DFT results

* tetragonal MnRb$_{3}$Cl$_{5}$ in I4/mcm: HISS net magnetic moment μ 0.6 Bohr magnetons per atom
* tetragonal FeRhCaGe$_{2}$ in I-4m2: AM05 net magnetic moment μ 0.1 Bohr magnetons per atom
* cubic Rh$_{3}$Cr in Pm-3m, parallel spin alignment: DFT-HSE06 net magnetic moment μ 0.5 Bohr magnetons per atom
* MnIn2Al6 in P-62c: PBEsol+SOC net magnetic moment μ 0.3 Bohr magnetons per atom
* tetragonal Co$_{4}$Fe$_{3}$Si in I4/mmm: DFT-HSE06 net magnetic moment μ 2.0 Bohr magnetons per atom
* AgTlMnTe2 in F222, at 0.5 GPa: DFT-PBEsol net magnetic moment μ 0.0 Bohr magnetons per atom
* MnTcF6 in Fm-3m, spins alternating (111) planes: TASK net magnetic moment μ 0.0 Bohr magnetons per atom
* rhombohedral ZnFe$_{3}$ in R-3m, ferromagnetic (11-20) planes stacked antiferromagnetically: DFT-PBEsol net magnetic moment μ 0.0 Bohr magnetons per atom